Simulation summary

Task: estimate the vdW-DF-C09 result for the (100) AlLaCaO4 surface [I4mm, tetragonal] (film thickness 7.4 Å).
Answer: electron affinity (EA) 1.23 eV

Task: estimate the r2SCAN+rVV10 result for a sheet of AlCl3 [C2/m] (1 layer).
Answer: ionization potential (IP) 8.28 eV

Q: What does DFT-LDA give for a titanium dopant on an aluminum site (TiAl) (site 2 of 2) in ordered Al0.4Ga0.6As [Cm, monoclinic] (1/6 substitution) (remark: doubtful)?
A: The ΔE_sub is 1.09 eV.

Task: estimate the GGA-PBEsol result for an antimony dopant on a tungsten site (SbW) (site 2 of 2) in ordered W0.75Mo0.25Se2 [P-6m2, hexagonal] (1/9 substitution) (remark: doubtful: it includes the strain energy of another functional's geometry).
Answer: ΔE_sub 4.08 eV

Task: estimate the GGA-PBEsol result for a neutral oxygen vacancy (VO) (next to 2 Ga and 1 Ge) in alpha-Ga4GeO8 [C2/m, monoclinic] (calculated in a cell of 26 atoms).
Answer: calculated largest gap near EF 0.819 eV and calculated energy gap between occupied and unoccupied states 0.819 eV

Task: estimate the GGA-PBEsol result for the (100) Ti4CN surface [I-4m2, tetragonal] (film thickness 4.2 Å).
Answer: average nearest-neighbor distance 2.057 Å, distance between the top and bottom atomic planes of the slab 2.393 Å and minimum interatomic distance 2.030 Å

Task: estimate the GGA-PBE result for the (010) ZnHgCdTe3 surface [Imm2, orthorhombic] (film thickness 6.9 Å).
Answer: ionization potential (IP) 5.11 eV

Task: estimate the GGA-PBEsol result for neutral tin on the sulfur site (SnS) in a sheet of SnS2 (calculated in a cell of 36 atoms).
Answer: geometric thickness (center to center of the outermost atoms) 3.683 Å, average outward relaxation of the first-neighbor shell around the defect 0.072 Å and largest atomic shift in the host crystal 0.180 Å

Q: What does SCAN give for a (001) film of PbSe (about 9 Å thick, with Ge for the outermost Pb)?
A: The electron affinity (EA) is 4.64 eV.

Q: What does GGA-PBE give for the (11-20) surface of LiGaAsI [R3m] (6.2 Å film)?
A: The surface energy γ is 0.36 J/m^2.

Q: What does GGA-PBEsol give for Hg2Au2Ca3Sr3 [Amm2, orthorhombic]?
A: The density of states within about 0.4 eV of the Fermi energy is 0.667 states/eV per atom.

Q: What does GGA-PBEsol give for a neutral antimony vacancy (VSb) in ordered Li3Sb0.5As0.5 [R-3m, rhombohedral] (32-atom cell, chemical potentials of the pure elements)?
A: The E_form is 3.55 eV.

Q: What does HSE give for ordered Ga0.5Sc0.5N [R3m, rhombohedral]?
A: The calculated smallest valence-to-conduction band gap at the same k-point is 3.473 eV.

Task: estimate the GGA-PBEsol result for AlTi [Pmmm, orthorhombic].
Answer: average volume per atom 16.3 Å³/atom

Q: What does DFT-LDA give for the (11-20) LiNbO3-type MgSiO3 surface (film thickness 7.3 Å) (remark: doubtful: it includes the strain energy of another functional's geometry)?
A: The surface energy γ is 1.63 J/m^2.

Q: What does DFT-LDA give for RuMoSr2Ba2O8 [Amm2, orthorhombic]?
A: The ΔHf is -2.73 eV per atom.